LiNiGe (F-43m) | r2SCAN | density: 5.38 g/cm3 | E_coh per atom: 3.50 eV atom⁻¹ | D(EF): 0.52 per eV per atom
Tl2BrCl (Fm-3m) | HSE06 | calculated lowest direct bandgap: 2.64 eV
CsMn4As3 (P4/mmm) | r2SCAN | V/N: 23.8 Å³ per atom
LiBaVO4 (Cc) | G0W0 from r2SCAN (with r2SCAN's spin-orbit coupling added) | calculated difference between the direct and fundamental band gaps (G0W0+SOC): 0.05 eV
Tl2Hg3Ge2Te8 (P222) | HSE06 | calculated lowest direct bandgap: 1.08 eV
RbTaO3 (Amm2) | r2SCANh | calculated lowest direct bandgap: 4.30 eV | calculated E_gap with SO coupling: 3.58 eV | density: 7.92 g/cm3 | decomposition energy (negative if stable): 25 meV per atom
CeHfGeH (P4/nmm) | PBE | ΔHf: -0.62 eV atom⁻¹
RbHgF4 (I41/amd) | r2SCAN | ΔHf: -1.89 eV atom⁻¹
SrS2O6 (P21/c) | r2SCAN | density: 2.44 g/cm3 | decomposition energy (negative if stable): 56 meV per atom | E_coh per atom: 4.67 eV atom⁻¹
VBr4 (P-43m) | r2SCAN+U | density: 3.21 g/cm3 | decomposition energy (negative if stable): 46 meV per atom
Sr2(SO4)F2 (C2) | HSE06 | calculated lowest direct bandgap: 7.46 eV
Fe2TaVO6 (R3) | r2SCAN | density: 6.85 g/cm3 | E_coh per atom: 6.16 eV atom⁻¹
Na2(OH)2·H2O (Amm2) | HSE06 | calculated bandgap: 5.38 eV
monoclinic AlNbO4 (C2/m) | r2SCANh | total magnetic moment per atom: 0.00 Bohr magnetons per atom
CsCoCrF6 (Imma) | r2SCAN+U | maximum local magnetic moment: 2.63 μB | magnetization: 0.00 T | energetic preference for ferromagnetism over the lowest-lying alternative ordering: -6 meV per magnetic atom
Li3PO2F4 (Amm2) | HSE06 | calculated lowest direct bandgap: 8.45 eV | density: 2.11 g/cm3 | decomposition energy (negative if stable): 50 meV per atom
FeCl2 (Pnnm), element: Fe | r2SCAN+U+V (U and V by linear response) | maximum local magnetic moment (r2SCAN+U+V): 3.66 μB
RuIrO4 (Cmmm) | r2SCAN (remark: the magnetic order is undecided) | maximum local magnetic moment: 0.42 μB | magnetization: 0.00 T | magnitude of the spin polarisation P at the Fermi energy: 0.0 % | energetic preference for ferromagnetism over the lowest-lying alternative ordering: -2.6 meV per magnetic atom
LiAlS2 (Ibam) | PBE | total magnetic moment per atom: 0.00 Bohr magnetons per atom
Li3N4 (I4/mmm) | r2SCAN | V/N: 10.8 Å³ per atom
Na2LiSb (P63/mmc) | HSE06 | calculated lowest direct bandgap: 1.33 eV
NaLaAs2 (Cmcm) | PBE | total magnetic moment per atom: 0.00 Bohr magnetons per atom
NaBa2NbO4(O2) (Amm2) | r2SCAN | density: 5.24 g/cm3 | decomposition energy (negative if stable): 83 meV per atom | E_coh per atom: 5.44 eV atom⁻¹
Ti2Co3Si (P63/mmc) | r2SCAN | V/N: 12.1 Å³ per atom
La2NiFeO6 (Pmma) | r2SCAN+U | density: 6.87 g/cm3 | D(EF): 0.113 per eV per atom
Mn4NCl5 (C2/m) | r2SCAN+U+rVV10 | decomposition energy (negative if stable): 49 meV per atom
rock-salt VC (Fm-3m) | r2SCAN | modulus of elasticity in shear: 229 GPa | tensile modulus: 555 GPa [experiment: shear modulus 159 GPa, Young's modulus 420 GPa]
KMgPO4 (P21/c) | r2SCAN | density: 2.55 g/cm3 | decomposition energy (negative if stable): -25 meV per atom | E_coh per atom: 5.19 eV atom⁻¹
half-Heusler ThRhSb | r2SCAN | ΔHf: -1.18 eV atom⁻¹
Mn2C (Pnnm) | r2SCAN | decomposition energy (negative if stable): -14 meV per atom
CaPd2Ge2 (I4/mmm) | r2SCAN | ΔHf: -0.73 eV atom⁻¹
RbBiF6 (R-3) | PBE | total magnetic moment per atom: 0.00 Bohr magnetons per atom